Calculated properties

crystal & space group & method & remark & formation energy per atom [eV per atom] & measured \\
\hline
In4GaSc3N8 & P3m1 & PET-OMat-S (machine-learned potential) & - & -0.66 & - \\
Pb2Si3C3Sn2 & R3m & DFT (LDA) & - & 0.46 & - \\
Li4AgCuP2 & R3m & DFT (PBEsol) & doubtful: it includes the strain energy of another functional's geometry & -0.48 & - \\
Cd2SSe & P3m1 & SevenNet-0 (machine-learned potential) & - & -0.63 & - \\
ordered Sn0.5Ge0.5Sb2S4 & R-3m & DFT (r2SCAN) & doubtful: it includes the strain energy of another functional's geometry & -0.24 & - \\
TaW2GeSi5 & Cm & DFT (PBE) & - & -0.29 & - \\
ZrSiO4 & Cmmm & AM05 & doubtful: it includes the strain energy of another functional's geometry & -2.83 & ZrSiO4 (phase not stated): formation enthalpy -2033 kJ/mol (298 K) \\
LuSBr & Pmmn & DFT (r2SCAN) & doubtful: it includes the strain energy of another functional's geometry & -2.31 & - \\
Ni2FePt & Pmmm & DFT (PBEsol) & not the ground state & -0.03 & - \\
YLaO3 & P3m1 & LAK & doubtful: it includes the strain energy of another functional's geometry & -3.81 & - \\
CaPb9Co2 & P6/mmm & PET-OMat-S (machine-learned potential) & - & 0.15 & - \\
Ni4PtCo5 & P3m1 & DFT (LDA) & doubtful: it includes the strain energy of another functional's geometry & 0.06 & - \\